Within RPBE//rev-vdW-DF2, CH3CH(CH2)CH3-precovered (3.6 nm⁻²), Al-terminated Al3Ta(110) with adsorbed TaCl5 (lateral cell area: 1.4 nm²) (remark: a rough estimate, and no saddle; the path's top lies elsewhere) is found to have a penetration barrier through the adlayer, relative to the gas-phase molecule of 3.41 eV.

Within optB88-vdW//rev-vdW-DF2, SiH4 adsorbed on Mo(321) precovered with 10.8 F per nm² (1.11 nm² cell) (remark: a rough estimate, and no saddle; the path's top lies elsewhere) is found to have a penetration barrier through the adlayer, relative to the gas-phase molecule of 0.36 eV.